Computed values

crystal & symmetry & case & method & result \\
\hline
CaGa2Sb2O7 & R32 & - & SOGGA & calculated Eg^dir 3.203 eV \\
Y₂RhGe & Amm2 & on the lattice of Y2AuGe & LDA & density of electronic states g(E) within roughly 0.2 eV on either side of the Fermi level 0.816 states/eV per atom; average Fermi velocity 2.874 10⁵ m/s \\
Cu₂SiS₃ & Cmc2₁ & +1.5% biaxial strain in the (010) plane & r²SCAN & strain-induced change in total energy 3.934 meV atom⁻¹; ⟨σ∥⟩ (tension positive) 2.377 GPa \\
LaFBr₂ & P6₃/mmc & -1.5% uniaxial strain along [11-20] & r2SCAN+rVV10 & strain-induced change in total energy 1.463 meV atom⁻¹; uniaxial stress σ (positive in tension) -1.174 GPa \\
TaVGe & P6̄2m & - & GGA-PBEsol & average volume per atom 15.0 A^3/atom \\
NaBC & P63/mmc & - & HSEsol & absorption edge at α = 10 μm⁻¹ 2.120 eV; optical reflectivity at a wavelength of 589 nm 32.95 %; RI at 589 nm 3.649; extinction coefficient at 589 nm 0.397; RI at 193 nm 2.091; extinction coefficient at 193 nm 0.270 \\
Ba4Sr2Se3Te3 & P-1 & - & optB88-vdW & calculated bandgap 1.66 eV \\
Na₃HCl₂ & P3̄m1 & - & GGA-PBEsol & lowest Γ-point phonon frequency excluding acoustic modes (imaginary reported as negative) 82.01 cm⁻¹; ⟨ε∞⟩ 2.759; long-wavelength refractive index n∞ averaged over polarisation directions 1.661; signed birefringence (nε − nω) -0.025 \\